the ligand detachment step Al(N(CH3)3)(a) → Al(a) + N(CH3)3(a) on the Mo(110) slab was studied in harmonic transition-state theory on r2SCAN+rVV10//rev-vdW-DF2 (remark: the same calculation in rev-vdW-DF2 missed its lab check on barriers), where its log10 k_fwd (s⁻¹) at 200 °C equals 2.0, its log10 k_fwd (s⁻¹) at 300 °C equals 4.0, its log10 k_fwd (s⁻¹) at 400 °C equals 5.3 and its log10 of the reverse reaction rate per site in s⁻¹ at unit coverages and 300 °C equals 6.9.
Within r2SCAN, Ag migration by the interstitial mechanism in HfO2 [Pca21] (path: the lowest for long-range travel along one line, charge 0) (remark: a rival form or path lies close; not checked against measurements) is found to have a migration volume ΔV_m = ∂E_m/∂P of 2.8 Å^3.
SiH* on Ru(10-15) (1.35 nm² surface supercell) was studied in r2SCAN+rVV10//rev-vdW-DF2 (remark: at best metastable in rev-vdW-DF2), where its E_form per adsorbate (mean, 3.0 nm⁻², reference states SiH4(g), H2(g)) equals -2.61 eV and its E_form per adsorbate (mean, 14.8 nm⁻², reference states SiH4(g), H2(g)) equals -1.63 eV.
Within transition-state theory with Eckart tunneling on ωB97M-V//ωB97X-D3(BJ) (ωB97X-V for some structures), the gas-phase reaction Ru(C6H6) + C6H5OH → RuH(OC6H5)(C6H6) (second reactant: a molecular model of a phenolic hydroxyl; surface modeled: an oxidised carbon mask, or a resist) (remark: not checked against measurements; another of the model's groups binds in the highest saddle, which may lie too low; needs a change of spin, so may be far slower; overstated, as the saddle lies below the reactants) is found to have a decadic logarithm of the fraction of reactive collisions for the singlet pathway in the infinite-pressure limit at 100 °C of -0.9, a decadic logarithm of the fraction of reactive collisions for the singlet pathway in the infinite-pressure limit at 200 °C of -2.0, a decadic logarithm of the fraction of reactive collisions for the singlet pathway in the infinite-pressure limit at 300 °C of -2.8 and a decadic logarithm of the fraction of reactive collisions for the singlet pathway in the infinite-pressure limit at 400 °C of -3.3.
AlMe2Cl adsorbed on bare Si(100), with buckled dimers (p(2×2)) (adsorbed without dissociation, 0.85/nm²) was studied in r2SCAN+rVV10 (remark: partly dissociated, with a bond stretched by over 18%; at best metastable, as a reacted form is lower in r2SCAN+rVV10), where its sum of the net atomic Bader charges over the adsorbate equals -0.05 e and its E_vac(after adsorption) − E_vac(before adsorption) equals -0.12 eV.
Within ωB97M-V//ωB97X-D3(BJ), the gas-phase dissociation SnCl2(NMe2) → SnCl(NMe2) + Cl (remark: not checked against measurements) is found to have a bond dissociation energy D_0 of 2.22 eV.
Within harmonic transition-state theory on r2SCAN+rVV10//rev-vdW-DF2, HCHO* → HCO* + H* on Al/Sc-terminated Al3Sc(111) (remark: the same calculation in rev-vdW-DF2 missed its lab check on barriers) is found to have a log10 k_fwd (s⁻¹) at 200 °C of 3.7, a log10 k_fwd (s⁻¹) at 300 °C of 5.4, a log10 k_fwd (s⁻¹) at 400 °C of 6.5, a log10 of the reverse reaction rate per site in s⁻¹ at unit coverages and 300 °C of 8.0 and a log₁₀ of the surface reaction probability per collision from the gas phase at 300 °C of 0.0.
Within harmonic transition-state theory on optB88-vdW//rev-vdW-DF2, the reaction SiH3OC(CH3)(CHC(CH3)(O))* → acac* + SiH3* on Rh(211) (acac: acetylacetonate) (remark: the same calculation in rev-vdW-DF2 missed its lab check on barriers; the path may rise further; it probably has a faster way to split; only an estimate, as no saddle converged; further bonds break past the saddle) is found to have a log₁₀ of the surface reaction probability per collision from the gas phase at 300 °C of 0.0.
SiH4/hydroxylated wz-ZnO(0001) with a bridging OH coverage of 5.6 nm⁻² (adsorbed without dissociation, 0.92/nm²) was studied in RPA@PBEsol//r2SCAN+rVV10 (remark: not checked against measurements; the slab has an unscreened polarization field; at best metastable, as a reacted form is lower in r2SCAN+rVV10; a bond of the surface opens), where its ΔE_ads (negative means binding) equals -0.36 eV.
The reaction HfI4 → HfI3* + I* on bare W(110) (1.13 nm² cell) was studied in RPBE//r2SCAN+rVV10 (remark: r2SCAN+rVV10 missed its lab check on barriers), where its barrier height measured from the adsorbed state equals 0.17 eV and its saddle-point energy relative to the isolated reactants equals -2.49 eV.
the vapor-phase reaction of the amidinate Rh(Me-amd)(CO) with HCl yielding RhH(Me-amd)Cl(CO) (Me-amd: N,N'-dimethylacetamidinate) was studied in ωB97X-D3(BJ), where its ΔS_r(T = 298 K, P = 1 bar) equals -146.0 J/(mol K) and its zero-point energy correction to the reaction enthalpy equals 8.2 kJ/mol.
Within r2SCAN+rVV10, a C atom (bonded to 3 H and Si; one of 3 alike) of gaseous vinyltrimethylsilane (SiMe3(vinyl)) (one molecule in free space) is found to have a carbon–hydrogen bond length of 1.09 Å and a carbon–silicon bond length of 1.87 Å.